Task: estimate the r2SCAN+rVV10 result for CdOI2 in P21/c.
Answer: total magnetic moment per atom 0.0 μB per atom

Task: estimate the DFT (r2SCAN) result for SrFeAlGe2 in P3m1.
Answer: total magnetic moment per atom 0.0 μB per atom

Task: estimate the DFT (r2SCAN) result for Au1 Ba1 Ga1 Se3 in P4/n.
Answer: total magnetic moment per atom 0.0 μB per atom

Q: What does DFT (r2SCAN) give for K1 Pt1 Rb1 in P6₃/mmc?
A: The total magnetic moment per atom is 0.0 μB per atom.

Task: estimate the DFT (r2SCAN) result for Ba3La2Sb4 in P-1.
Answer: total magnetic moment per atom 0.0 μB per atom

Task: estimate the DFT (r2SCAN) result for Ta7B2 in Pmmm.
Answer: total magnetic moment per atom 0.0 μB per atom

Task: estimate the r2SCAN+rVV10 result for Cu3 O5 Sn2 in Cmc2₁.
Answer: total magnetic moment per atom 0.0 μB per atom

Q: What does hybrid DFT (HSE06) give for Al1 La1 Mn3 N4 in P4₂/m?
A: The total magnetic moment per atom is 0.0 μB per atom.

Q: What does r2SCAN+rVV10 give for ScSbO in P4/nmm?
A: The total magnetic moment per atom is 0.0 μB per atom.

Q: What does r2SCAN+rVV10 give for Ag3 Hf1 O5 Rh1 in P1̄ (remark: the magnetic order is undecided)?
A: The total magnetic moment per atom is 0.0 μB per atom.

Task: estimate the DFT (r2SCAN) result for C4 Mn1 Ti3 in Cmmm.
Answer: total magnetic moment per atom 0.0 μB per atom

Task: estimate the r2SCAN+rVV10 result for Cl1 La1 Os1 in P3̄m1.
Answer: total magnetic moment per atom 0.0 μB per atom

Q: What does DFT (r2SCAN) give for Au7Sn2C in P42/mmc?
A: The total magnetic moment per atom is 0.0 μB per atom.

Task: estimate the DFT (r2SCAN) result for GdY3RuI5 in P1 (remark: the magnetic order is undecided).
Answer: total magnetic moment per atom 0.8 μB per atom

Q: What does DFT (r2SCAN) give for Co1 Mn1 Nb1 in Imma?
A: The total magnetic moment per atom is 0.0 μB per atom.

Task: estimate the HSE06+D3 result for Sb1 Se4 Y1 in Pmn2₁.
Answer: total magnetic moment per atom 0.0 μB per atom